First-principles data

With r2SCAN, we obtain for AlGa3IrCa (Pmma) a Ca-3d N(EF) per eV per Ca atom of 0.16, an Ir-5d N(EF) per eV per Ir atom of 0.20, a Ga-4s N(EF) per eV per Ga atom of 0.025, a Ga-4p N(EF) per eV per Ga atom of 0.19 and an Al-3p N(EF) per eV per Al atom of 0.16.

With r2SCAN, we obtain for Au4Cs7F (C2/m) an Au-5d N(EF) per eV per Au atom of 0.005 and a F-2p N(EF) per eV per F atom of 0.014.

With r2SCAN, we obtain for Al3Cu2Ti (Cmmm) a Ti-3d N(EF) per eV per Ti atom of 1.51, a Cu-3d N(EF) per eV per Cu atom of 0.14 and an Al-3p N(EF) per eV per Al atom of 0.26.

With r2SCAN, we obtain for Pd6Fe2V (C2/m) a V-3d N(EF) per eV per V atom of 1.27, a Fe-3d N(EF) per eV per Fe atom of 0.95 and a Pd-4d N(EF) per eV per Pd atom of 0.38.

Calculations on CuIr9Nb2 (P4/mmm) with r2SCAN yield a Nb-4d N(EF) per eV per Nb atom of 0.36, an Ir-5d N(EF) per eV per Ir atom of 0.72 and a Cu-3d N(EF) per eV per Cu atom of 0.41.

Calculations on PuNiCaS3 (Cmcm) with r2SCAN yield a Ca-3d N(EF) per eV per Ca atom of 0.049, a Ni-3d N(EF) per eV per Ni atom of 0.92, a Pu-6d N(EF) per eV per Pu atom of 0.084, a Pu-5f N(EF) per eV per Pu atom of 2.06 and a S-3p N(EF) per eV per S atom of 0.087.

Calculations on AlRhLa (Pnma) with r2SCAN yield a La-5d N(EF) per eV per La atom of 0.56, a La-4f N(EF) per eV per La atom of 0.077, a Rh-4d N(EF) per eV per Rh atom of 0.33 and an Al-3p N(EF) per eV per Al atom of 0.44.

Calculations on GaY4GeN (Cmcm) with r2SCAN yield an Y-4d N(EF) per eV per Y atom of 0.15, a Ga-4s N(EF) per eV per Ga atom of 0.006, a Ga-4p N(EF) per eV per Ga atom of 0.11, a Ge-4s N(EF) per eV per Ge atom of 0.004, a Ge-4p N(EF) per eV per Ge atom of 0.035 and a N-2p N(EF) per eV per N atom of 0.011.

With r2SCAN, we obtain for CaNiPt3B (Cmmm) a Ca-3d N(EF) per eV per Ca atom of 0.14, a Ni-3d N(EF) per eV per Ni atom of 1.14, a Pt-5d N(EF) per eV per Pt atom of 0.29 and a B-2p N(EF) per eV per B atom of 0.23.

With r2SCAN, we obtain for SrCa4Mg2 (Cmmm) a Sr-4d N(EF) per eV per Sr atom of 1.35 and a Ca-3d N(EF) per eV per Ca atom of 0.86.

Calculations on Ni2BiTe2 (R-3m) with r²SCAN+rVV10 yield a Bi-6s N(EF) per eV per Bi atom of 0.028, a Bi-6p N(EF) per eV per Bi atom of 0.40, a Ni-3d N(EF) per eV per Ni atom of 0.71, a Te-5s N(EF) per eV per Te atom of 0.024 and a Te-5p N(EF) per eV per Te atom of 0.69.

Calculations on ZrNiPtZn (I-4m2) with r2SCAN yield a Zr-4d N(EF) per eV per Zr atom of 0.47, a Ni-3d N(EF) per eV per Ni atom of 0.38, a Pt-5d N(EF) per eV per Pt atom of 0.14 and a Zn-3d N(EF) per eV per Zn atom of 0.008.

With r2SCAN, we obtain for Cu2AgZn2 (P4/mbm) a Cu-3d N(EF) per eV per Cu atom of 0.060, an Ag-4d N(EF) per eV per Ag atom of 0.035 and a Zn-3d N(EF) per eV per Zn atom of 0.006.

With r2SCAN, we obtain for Mn5Fe5Ga2 (C2/m) a Mn-3d N(EF) per eV per Mn atom of 0.43, a Fe-3d N(EF) per eV per Fe atom of 0.55, a Ga-4s N(EF) per eV per Ga atom of 0.035 and a Ga-4p N(EF) per eV per Ga atom of 0.24.

With r2SCAN, we obtain for Au2Ag5Pd5 (C2/m) a Pd-4d N(EF) per eV per Pd atom of 0.37, an Ag-4d N(EF) per eV per Ag atom of 0.046 and an Au-5d N(EF) per eV per Au atom of 0.077.

Calculations on NbTe2 (P-6m2) with r²SCAN+rVV10 yield a Nb-4d N(EF) per eV per Nb atom of 0.84, a Te-5s N(EF) per eV per Te atom of 0.010 and a Te-5p N(EF) per eV per Te atom of 0.18.